Computed values

With r2SCAN meta-GGA, we obtain for Fr2PdO2 (space group Immm) a ΔH_f of -0.91 eV/atom.

Calculations on Sc3Zn4Ga4 (space group Immm) with r2SCAN meta-GGA yield a L* (CIELAB colour) of 77, an a* coordinate in CIELAB color space of 2, a yellowness (b*) of 0.00 and a chroma C* of 2.